[r2SCAN+rVV10] 2H-tungsten ditelluride [P6_3/mmc]: length of lattice vector a = 3.545 Å, c lattice constant = 14.24 Å
[DFT-r2SCAN] MgCdHgS3 [P3m1], Cu substituting for Hg (site 2 of 2), 1 in 6: length of lattice vector a = 4.086 Å, c lattice constant = 20.02 Å, average distance from the impurity site to the 4 nearest atoms = 2.300 Å, volumetric strain based on volume per atom = -2.253 %
[DFT-PBEsol] CsBiH [P-1]: length of lattice vector a = 5.194 Å, unit-cell parameter b = 6.036 Å, c lattice constant = 7.259 Å, density = 5.503 g/cm³, average nearest-neighbor distance ⟨d_NN⟩ = 2.272 Å, mean bond length at the Cs site for 3-fold coordination = 3.229 Å
[DFT-r2SCAN] NbWAl10 [P312], Al-site Cd (site 2 of 5), 1 in 40: length of lattice vector a = 4.942 Å, c lattice constant = 8.885 Å, average distance from the impurity site to the 12 nearest atoms = 2.864 Å, volumetric strain based on volume per atom = 1.098 %
[DFT-PBEsol] InGa2Te4 [I-4]: length of lattice vector a = 6.101 Å, c lattice constant = 11.93 Å
[DFT-r2SCAN] SnSi8C [Cm]: length of lattice vector a = 19.77 Å, unit-cell parameter b = 3.744 Å, c lattice constant = 5.347 Å, density = 3.093 g/cm³, average nearest-neighbor distance ⟨d_NN⟩ = 2.216 Å, angle β between the conventional lattice vectors a and c = 105.4 degrees
[DFT-r2SCAN] TiIrZnGa [F-43m]: length of lattice vector a = 6.123 Å
[DFT-r2SCAN] LaAu2GaSi [P4/nmm]: length of lattice vector a = 4.371 Å, c lattice constant = 10.56 Å
[DFT-r2SCAN] Mo2NiAl5 [P4/mmm]: length of lattice vector a = 3.747 Å, c lattice constant = 8.166 Å
[DFT-r2SCAN] PdAu3Al [C2/m]: length of lattice vector a = 12.04 Å, unit-cell parameter b = 2.938 Å, c lattice constant = 9.367 Å, density = 14.68 g/cm³, average nearest-neighbor distance ⟨d_NN⟩ = 2.629 Å, angle β between the conventional lattice vectors a and c = 98.49 degrees
[DFT-r2SCAN] CdGa4Sb4Se [Cm], Sb-site Sn (site 2 of 4), 1 in 12: length of lattice vector a = 7.500 Å, unit-cell parameter b = 4.334 Å, c lattice constant = 17.93 Å, average distance from the impurity site to the 4 nearest atoms = 2.624 Å, volumetric strain based on volume per atom = 0.019 %
[DFT-r2SCAN] ordered Hg0.4Zn0.6Se [Cm], Se-site As (site 2 of 5), 1 in 15: length of lattice vector a = 13.75 Å, unit-cell parameter b = 4.103 Å, c lattice constant = 10.19 Å, average distance from the impurity site to the 4 nearest atoms = 2.431 Å, volumetric strain based on volume per atom = -0.388 %
[DFT-r2SCAN] Rb3MgH5 [I4/mcm], In substituting for Mg, 1 in 4: length of lattice vector a = 7.951 Å, c lattice constant = 12.33 Å, average distance from the impurity site to the 4 nearest atoms = 1.789 Å, volumetric strain based on volume per atom = 1.969 %
[DFT-r2SCAN] FrSrF3 [Pm-3m]: length of lattice vector a = 4.788 Å
[DFT-r2SCAN] Mn3Ir5 [Cmmm]: length of lattice vector a = 7.341 Å, unit-cell parameter b = 7.792 Å, c lattice constant = 3.886 Å
[DFT-PBEsol] La5Sn3O [P63/mcm], Mn substituting for Sn, 1 in 12: length of lattice vector a = 9.335 Å, c lattice constant = 6.535 Å, average distance from the impurity site to the 13 nearest atoms = 3.489 Å, volumetric strain based on volume per atom = -1.774 %
[r2SCAN+rVV10] Pt4SSe2Te5 [P3m1]: length of lattice vector a = 3.921 Å, c lattice constant = 20.71 Å
[DFT-r2SCAN] Ti5NbIr6 [Immm]: length of lattice vector a = 4.186 Å, unit-cell parameter b = 7.019 Å, c lattice constant = 12.24 Å, density = 13.72 g/cm³, average nearest-neighbor distance ⟨d_NN⟩ = 2.626 Å, smallest interatomic separation = 2.580 Å
[DFT-r2SCAN] B2 PdAl [Pm-3m], Zr substituting for Pd, 1 in 16: length of lattice vector a = 3.075 Å, average distance from the impurity site to the 8 nearest atoms = 2.766 Å, volumetric strain based on volume per atom = 2.356 %
[DFT-HSE06] SrLaCuSe3 [P2_1/m]: length of lattice vector a = 8.856 Å, unit-cell parameter b = 4.191 Å, c lattice constant = 9.118 Å, density = 5.270 g/cm³, average nearest-neighbor distance ⟨d_NN⟩ = 2.774 Å, angle β between the conventional lattice vectors a and c = 101.1 degrees
[DFT-r2SCAN] FeAl2 [Fddd]: length of lattice vector a = 4.592 Å, unit-cell parameter b = 7.691 Å, c lattice constant = 8.518 Å
[DFT-r2SCAN] AcSCl [F-43m], Cl-site I, 1 in 16: length of lattice vector a = 7.092 Å, average distance from the impurity site to the 4 nearest atoms = 3.239 Å, volumetric strain based on volume per atom = 1.370 %
[DFT-r2SCAN] Fe6CoNi3 [P4mm], Ni-site Pt (site 3 of 3), 8.33% Pt: length of lattice vector a = 2.517 Å, c lattice constant = 18.21 Å, average distance from the impurity site to the 12 nearest atoms = 2.558 Å, volumetric strain based on volume per atom = 1.376 %
[DFT-r2SCAN] In7N3P3As [Cm], In-site Si (site 1 of 7), 14.3% Si: length of lattice vector a = 12.62 Å, unit-cell parameter b = 3.903 Å, c lattice constant = 11.62 Å, mean distance between the dopant and the closest atom = 1.744 Å, volumetric strain based on volume per atom = -3.772 %